First-principles data

AlP in F-43m, interstitial-type Frank partial dislocation, b = 1/3⟨111⟩, line direction ⟨110⟩, stacking fault on (111), lowest-energy core structure found, dislocation dipole array with core separation 19 Å | r2SCAN meta-GGA (remark: not checked against measurements) | length of the most compressed Al-P bond, P core 2.28 Å | longest Al–P bond length in the P dislocation core 2.66 Å | length of the shortest phosphorus-phosphorus bond at the P core 2.19 Å | d_max(P–P) at the P core 2.25 Å